- CoPt3Ni4 (space group P4/mmm): SevenNet-l3i5 (machine-learned potential) B0 218 GPa
- tetragonal ZnPd₄Sr₂Si₃ (space group P4̄m2, No. 115): r2SCAN B0 102 GPa
- tetragonal Y₄La₄Ba (space group I4/mmm, No. 139), same cell size and shape as BaEu₄Y₄: r2SCAN B0 22 GPa
- monoclinic PdCo₃Ge₄ (space group C2/m, No. 12): PBEsol B0 166 GPa
- MgSnB4 (space group P6/mmm): PBEsol B0 121 GPa
- tetragonal Al₃Ni₂Mn (space group P4/mmm, No. 123): SevenNet-l3i5 (machine-learned potential) (remark: not the ground state) B0 173 GPa
- rhombohedral LiPtZr₃Hf₃ (space group R3, No. 146): PET-OMat-S (machine-learned potential) B0 95 GPa
- orthorhombic Ni₂Fe₅Mn (space group Pmmm, No. 47): MACE-MPA-0 (machine-learned potential) B0 161 GPa
- hexagonal Ga₂SrAs₂ (space group P6₃/mmc, No. 194): PBEsol B0 57 GPa
- trigonal caesium hexafluoroiridate(IV) (space group P3̄m1, No. 164): PBEsol B0 22 GPa
- rhombohedral AuPt₃Sb₈ (space group R3̄, No. 148): PET-MAD-S 1.6 (machine-learned potential) B0 90 GPa
- cubic AlOsRuZr (space group F4̄3m, No. 216), same cell size and shape as ZrRuFeAl: PBEsol B0 287 GPa
- Sc5Sb4Se (space group Immm): MACE-MPA-0 (machine-learned potential) B0 64 GPa
- FeCo4Mn (space group P6/mmm): PET-OMat-S (machine-learned potential) (remark: doubtful: the cell is unstable against strain in DFT) B0 117 GPa
- HfW3C2N2 (space group R-3m), on the lattice of HfTi3C2N2: PBEsol B0 398 GPa
- rhombohedral SnIn₂Cu₂Sb (space group R3m, No. 160): r2SCAN B0 72 GPa
- cubic IrW₃ (space group Pm3̄n, No. 223): r2SCAN B0 337 GPa
- Ga2AlB2Sb5 (space group R3m): PET-MAD-S 1.6 (machine-learned potential) B0 63 GPa
- rhombohedral rubidium hexafluorobromate(V) (space group R3̄m, No. 166): LDA B0 34 GPa
- cubic ordered LaP₀.₅As₀.₅ (space group Fd3̄m, No. 227): PET-OMat-S (machine-learned potential) B0 68 GPa
- orthorhombic GaZn₅Mn₂ (space group Pbam, No. 55): PBEsol B0 112 GPa
- MnCuCoAl (space group F-43m): SevenNet-0 (machine-learned potential) B0 122 GPa
- trigonal V₃CoGe₂ (space group P3m1, No. 156): PET-OMat-S (machine-learned potential) B0 165 GPa
- orthorhombic AlSc₂YN₄ (space group Pmmm, No. 47): PET-OMat-S (machine-learned potential) B0 190 GPa
- rhombohedral Zn₆BeSe₇ (space group R3m, No. 160): PET-OMat-S (machine-learned potential) B0 57 GPa
- tetragonal Co₂UGe₂ (space group P4/mmm, No. 123): PBEsol B0 161 GPa
- tetragonal MgGeTe₂ (space group P4/mmm, No. 123): PET-OMAD-S (machine-learned potential) B0 52 GPa
- trigonal In₂Cu₂AgNi (space group P3m1, No. 156): HSE06 B0 107 GPa
- hexagonal V₂Sc (space group P6/mmm, No. 191): r2SCAN B0 123 GPa
- trigonal Ni₃Pd₂Co₃ (space group P3m1, No. 156): EAM (force field) B0 159 GPa
- tetragonal Al₉NiRu₂Ta₄ (space group P4mm, No. 99): PET-OMat-S (machine-learned potential) B0 150 GPa
- HfScLiCuSn4 (space group Pmm2): PET-OMat-S (machine-learned potential) B0 72 GPa